Simulation summary

When a shorted capacitor of polar (Pca21) Hf0.5Zr0.5O2 (001) between Si-ended CoSi2(001) electrodes (8 cation planes thick, ordered alloy, fluorite-type CoSi2 strained to fit the film, abrupt single-domain model, polarization counted from cubic fluorite, with 1/2 O added and 1/2 H added for each outermost cation at its top interface, polarized toward the top interface, at the interface that the polarization points toward) is calculated with r2SCAN+rVV10 (remark: not checked against measurements; the electrode is strained by up to 5.1%; an electrode reconstructed), the Δz_max of the film's O beyond its outermost cations is 1.02 angstrom.